formula  system  theory  average binding energy per Li atom [eV]  mean deinsertion voltage from the starting composition to the Li-free host [V]  volume expansion on Li insertion, relative to the empty host [%]  energy of the fully Li-extracted structure relative to competing phases [meV per atom]
layered LiNbO2  element: Li  DFT-r2SCAN  3.13  3.13  -0.2  360